| crystal | symmetry | system | method | remark | CBM effective mass [m_0] |
|---|---|---|---|---|---|
| C$_{10}$H$_9$N$_3$ | P$\bar{1}$, no. 2 | P = 1.5 GPa | rVV10 | doubtful | 6.35 |
| Lu$_3$NbO$_7$ | Cmcm, no. 63 | lattice parameters set to La$_3$NbO$_7$ values | GGA-PBEsol | doubtful | 1.03 |